[DFT-PBEsol] MoWO6, 2D form: calculated band-gap energy = 1.13 eV